RbSrTaO4 [P21/m] / r2SCAN / formation energy from the elements -2.9 eV atom⁻¹
KCrVCl6 [P-31c] / r²SCAN+U+rVV10 / mean Bader atomic volume of potassium 21.6 Å³ / mean Bader atomic volume of chromium 9.2 Å³ / mean Bader atomic volume of vanadium 11.1 Å³ / mean Bader atomic volume of chlorine 30.3 Å³
Sc5Si2As [I4/mcm] / r2SCAN / EFG Vzz (Si) 2.78 ×10²¹ V/m² / ηQ(Si) 0.42 / EFG Vzz (As) 3.49 ×10²¹ V/m² / ηQ(As) 0.00 / magnitude of e²qQ/h at the As site 26.2 MHz / highest As NQR frequency 13.1 MHz
TiPt5Ga [P4/mmm] / r2SCAN / unscreened intraband plasma energy 4.09 eV / minimum unscreened plasma energy over polarizations 3.07 eV / lowest volume plasmon energy Ep 22.89 eV / total solar absorptance of an opaque surface 40 % / T_vis of a 10 nm film 8 % / width of the photon-energy range with hyperbolic dispersion 0.03 eV
BaZr5N7 [Cmcm] / r2SCAN / imaginary part of the dielectric constant due to interband transitions at 3 eV 5.0 / imaginary part of the dielectric constant due to interband transitions at 5 eV 7.8
IrPt [P4/nmm] / r2SCAN / reflectivity (450 nm) 74 % / reflectivity (550 nm) 76 % / reflectivity (633 nm) 78 % / reflectivity (650 nm) 79 %
Ti2CBi [Pmmn] / r²SCAN+rVV10 / unscreened intraband plasma energy 3.34 eV / minimum unscreened plasma energy over polarizations 1.48 eV / lowest volume plasmon energy Ep 15.62 eV / total solar absorptance of an opaque surface 48 % / T_vis of a 10 nm film 26 % / width of the photon-energy range with hyperbolic dispersion 0.10 eV
Ba3Pd2Ga4 [P-6m2] / r2SCAN / ħω_p 3.28 eV / Fermi velocity vF (rms) 4.47 ×10⁵ m/s / figure of merit ρ0λ 24.2 ×10⁻¹⁶ Ω m² / min. plasma freq. 1.25 eV / maximum Drude plasma frequency 3.92 eV / electrical resistivity times electron mean free path (ρ·λ) for transport along the best axis 17.6 ×10⁻¹⁶ Ω m²
BaCo3V2O8(OH)2 [R-3m] / r²SCAN+U / dE_g/dP -27.1 meV/GPa / calculated bandgap volume deformation potential αV 2.61 eV / logarithmic derivative of the magnetic moment with respect to volume 0.08 / inverse volume compressibility 96.0 GPa
VCrB [Cmcm] / r2SCAN / imaginary part of the dielectric constant due to interband transitions at 0.5 eV 48 / imaginary part of the dielectric constant due to interband transitions at 0.75 eV 26 / imaginary part of the dielectric constant due to interband transitions at 1 eV 31 / imaginary part of the dielectric constant due to interband transitions at 1.25 eV 37 / imaginary part of the dielectric constant due to interband transitions at 1.5 eV 34 / imaginary part of the dielectric constant due to interband transitions at 2 eV 34
Bi25FeO39 [P1] / r²SCAN+U / magnetic moment on the iron atom 3.76 Bohr magnetons
ScZrS2 [R3m] / r2SCAN / reflectivity (450 nm) 45 % / reflectivity (550 nm) 51 % / reflectivity (633 nm) 62 % / reflectivity (650 nm) 62 %